formula; space group; case; expt.; theory; remark; result
tetragonal GdPdSb2; P4/nmm; (101) facet, 8.0 Å thick; -; DFT-HSE06; -; magnetization M 1.84 Bohr magnetons per atom
tetragonal HfZrNb2Si2; I4mm; (100) facet, 3.8 Å thick; -; DFT-r2SCAN; -; N(E) within ~0.2 eV of EF 1.303 states/eV per atom
tetragonal Rb2AgBiCl6 (rubidium silver bismuth chloride); I4/m; (100) facet, 11.0 Å thick; -; DFT-HSE06; -; calculated bandgap energy 3.11 eV
tetragonal YB4 (yttrium tetraboride); P4/mbm; -; formation enthalpy = -261.7 kJ/mol (UB4 type, 298 K, reaction calorimetry with Pt); DFT-r2SCAN; -; ΔHf -0.67 eV/atom
orthorhombic Np2O2IBr; Imma; -; -; rMS-RPBEl; doubtful: it includes the strain energy of another functional's geometry; ΔHf -1.85 eV/atom
monoclinic ScInCrF6; C2; -; -; DFT-r2SCAN; -; largest local spin magnetic moment μ_spin 3.296 μB
A15 V3Pd; Pm-3n; titanium on the palladium site, 1 in every 8 substituted; -; DFT-PBEsol; -; substitutional energy 0.32 eV
SnSi5; Cmc21; -; -; WC; -; N(E) within ~0.4 eV of EF 0.070 states/eV per atom